First-principles data

When LiZrIrGe (F-43m) is calculated with HSE06, the effective mass of electrons is 0.48 m_0.
We ran PBEsol+U on tetragonal VKF2Cl2 (P4/mmm, tetragonal) and found that its largest on-site spin moment is 1.873 Bohr magnetons.
When tetragonal ZnCu2Au (P4/mmm, tetragonal) is calculated with rMS-RPBEl, the calculated energy band gap is 0.0 eV.
When tetragonal Pb4SSe2Te (P-4m2, tetragonal) is calculated with PBEsol+U+SOC, the calculated energy band gap is 0.2 eV.
When L12 titanium trialuminide is calculated with BEEF-vdW, the N(E) within ~0.4 eV of EF is 0.572 states/eV per atom.
We ran LDA on B2NP (P-4m2) (at 4 GPa) and found that its calculated energy band gap is 0.3 eV.
When orthorhombic Rb2K2Cs4SeS3 (Fmm2, orthorhombic) is calculated with r2SCAN+rVV10+SOC, the calculated energy band gap is 2.1 eV.
When tetragonal Au3Co (P4/mmm, tetragonal) is calculated with LDA (remark: not the ground state), the calculated energy band gap is 0.0 eV.
When tetragonal GaSb2O4Br (P4/mmm, tetragonal) is calculated with HSE06, the calculated lowest direct bandgap is 2.591 eV and the median energy of optical transitions is 6.942 eV.
When tetragonal Si3GeSn2 (I-4m2, tetragonal) (+1% biaxial strain parallel to (001)) is calculated with PBEsol on HSE06 bands with spin–orbit coupling (remark: doubtful), the isotropic average of the electron mobility at T = 300 K is 8090 cm2/V·s, the average electron mobility in the strained plane at 300 K is 9233 cm2/V·s and the electron mobility μ⊥ (perpendicular to the strained plane, T = 300 K) is 5806 cm2/V·s.
We ran PBEsol on Al2NP (R3m) (remark: without LO-TO splitting) and found that its highest optical phonon frequency at Γ is 640 1/cm.
When Ti2SSeTe2 (Pm) is calculated with r2SCAN+rVV10, the min. optical phonon freq. at Γ (imag. as negative) is 91.39 1/cm.